Formula, Symmetry, System, Method, Ionization potential [eV]
chalcopyrite AgGaS2, I-42d, "(110) surface, 5.9 Å film", LDA, 6.20